formula; space group; case; method; remark; result
Y₃Pd₂Ga₃Ge(10-10) surface; P-62m, No. 189; 19.1 Å film; LDA; -; vacuum work function 3.01 eV
ZrNiGe(001) surface; Pnma, No. 62; 3.6 Å film; r2SCAN; -; vacuum work function 3.48 eV
La₂RhNiB₂N₂; P-4m2, No. 115; Al incorporated on the B sublattice (Al_{B}), 12.5% Al; BEEF-vdW; -; mean density of states in a window of roughly ±0.4 eV centred on EF 0.353 states/eV per atom
Ag14GaSn; Amm2; neutral Ag vacancy (site 5 of 7), 32-atom cell, from the pure elements; r2SCAN; -; defect formation enthalpy ΔHf 0.93 eV
Ba₄Ag₂O; P2₁/m, No. 11; -; HSE06; -; mean density of states in a window of roughly ±0.4 eV centred on EF 0.560 states/eV per atom
Pd₁₅AuIn₄; P4/mmm, No. 123; neutral Au on the In site (Au_{In}) (site 2 of 2), 40-atom cell; PBEsol; -; mean density of states in a window of roughly ±0.4 eV centred on EF 0.884 states/eV per atom
Ca₈AuBi₅; I-4, No. 82; -; r2SCAN; -; "unit cell dimension a 9.585 Å; lattice constant c 9.605 Å"
La4Se3SO4; Cm; -; vdW-DF2; doubtful: it includes the strain energy of another functional's geometry; ΔH_mix relative to LaSO (Cmce) and LaSeO (Cmce) 4.319 meV atom⁻¹
V₂Fe(11-20) surface; P-3m1, No. 164; 8.1 Å film; PBEsol; -; γ_surf 3.08 J m-2
ZnGa4GeN6; Cm; Si substituting for Ga (site 1 of 2), 1 in 12; HSE06; doubtful: it includes the strain energy of another functional's geometry; substitution energy E_sub 0.85 eV
Dy₂AuAl₆Si₄(10-11) surface; R-3m, No. 166; 3.6 Å film; PBEsol; not the ground state; "mean distance to the closest neighbouring atom 2.518 Å; film thickness t from the outermost nuclear positions 5.037 Å; shortest interatomic distance 2.434 Å"
ordered Rb₀.₅K₀.₅AgTe; P-3m1, No. 164; Mn incorporated on the Ag sublattice (Mn_{Ag}), 1 in 8; r2SCAN; -; substitution energy E_sub 0.88 eV
CeFe₂P₂(100) surface; I4/mmm, No. 139; 3.8 Å film; PBEsol; -; vacuum work function 4.55 eV
Cu₄MoSO₁₀; Cm, No. 8; -; PET-OMat-S (machine-learned potential); -; compression modulus 56 GPa
NiAl5; P-3m1; (11-20) surface, 8.4 Å film; HSE06; doubtful: it includes the strain energy of another functional's geometry; γ_surf 1.23 J m-2
TiCrN; P4/nmm; (100) surface, 7.3 Å film; r2SCAN; doubtful; computed energy band gap 0.00 eV
InGaAl₄As₆; Cm, No. 8; -; M06; -; computed energy band gap 2.31 eV
MgZn5S3Se3; Cm; -; r2SCAN+D3(BJ)-ATM; -; "computed largest gap near EF 2.405 eV; computed energy gap between occupied and unoccupied states 2.405 eV"
ordered Ga₀.₇₅Al₀.₂₅As; Fmm2, No. 42; -; r2SCAN+rVV10; -; V/N 22.6 Å3/atom
AgF (silver monofluoride); P6₃/mmc, No. 194; (10-10) slab, 10.6 Å film; LDA; doubtful: it includes the strain energy of another functional's geometry; γ_surf 0.50 J m-2
cubic palladium diselenide; -; Sb incorporated on the Pd sublattice (Sb_{Pd}), 1 in 8; TASK; -; mean density of states in a window of roughly ±0.4 eV centred on EF 0.510 states/eV per atom
Mg₂Ni₃In₃; P6₃/mcm, No. 193; Ge incorporated on the In sublattice (Ge_{In}), 1 in 12; HSE06; -; mean density of states in a window of roughly ±0.4 eV centred on EF 0.261 states/eV per atom
ordered PtTeSe₂.₅S₁.₅; P1, No. 1; -; HSE06+D3(BJ); -; ΔHf -0.15 eV per atom
BaTaSe₃(10-10) surface; P6₃/mmc, No. 194; 6.1 Å film; r2SCAN; -; mean density of states in a window of roughly ±0.2 eV centred on EF 0.357 states/eV per atom
ordered Mg₀.₅Zn₀.₅O; P3m1, No. 156; neutral He in an interstitial position (Heᵢ), 36-atom cell; r2SCAN; -; largest atomic shift in the host crystal 0.026 Å
scheelite calcium tungsten oxide(101) surface; -; 4.7 Å film; HSE06; -; computed Eg (direct) 6.583 eV
Co₃Ni₂Cu₅; P3m1, No. 156; -; WC; doubtful: it includes the strain energy of another functional's geometry; ΔHf 0.04 eV per atom
Au2In3; -; (0001) film, about 13 Å thick, with Sn for the outermost In; PBEsol; -; vacuum work function 4.03 eV
NpNi2; Fd-3m; Fe substituting for Ni, 25% Fe; PBEsol; doubtful; "unit cell dimension a 6.904 Å; doped-site bond distance d_avg, averaged over the 6 nearest neighbours 2.491 Å; relative variation of the volume per atom -1.344 %"
CaAuAl(100) surface; P4/nmm, No. 129; 15.0 Å film; r2SCAN+SOC; -; vacuum work function 3.52 eV
HfRu₂FeC; P4/mmm, No. 123; neutral missing Fe atom (v_{Fe}), 30-atom cell; optPBE-vdW; -; "mean density of states in a window of roughly ±0.4 eV centred on EF 0.610 states/eV per atom; spin polarisation of the electronic states near the Fermi level -2.04 %; net spin magnetisation per cell 0.946 μ_B; highest spin moment of any atom 0.785 μ_B"
ordered Sn₀.₂₅Ge₀.₇₅S₀.₂₅Se₀.₇₅; Pm, No. 6; -; r2SCAN; doubtful: the cell is unstable against strain in DFT; compression modulus 34 GPa